Computed values

Calculations on MgSnO₂ (P4mm) with LDA yield a mean atomic volume of 16.6 Å³ per atom.